Computed values

monoclinic CrTiF₅ (No. 12) | r²SCAN+U and HSE06 (remark: has imaginary modes) | highest polar LO phonon frequency 727 cm⁻¹
changchengite (BiIrS) | r2SCAN meta-GGA | highest polar LO phonon frequency 329 cm⁻¹
monoclinic La₄N₂TeSe₂ (No. 12) | r²SCAN and r²SCAN+rVV10 | highest polar LO phonon frequency 571 cm⁻¹
Sr3CaMn2O8 (P4mm) | r²SCAN+U and HSE06 | highest polar LO phonon frequency 779 cm⁻¹